First-principles data

Formula & Symmetry & Method & Bulk elastic modulus [GPa] \\
\hline
Sb14Te13Se8 & R-3 & r2SCAN+rVV10 & 32 \\
orthorhombic PdGe & - & LDA & 156 \\
CoTh3Te2 & C2/m & r2SCAN & 68 \\
beta-BeLi2SiO4 & - & r2SCAN+rVV10 & 119 \\
Ga2Cu2Te3S & C2 & r2SCAN & 60 \\
Mo2Tm2C3 & C2/m & r2SCAN & 174 \\
Ba2Sb2O7 & Imma & r2SCAN+rVV10 & 144 \\
La4GeTe3 & Cmmm & r2SCAN+rVV10 & 59 \\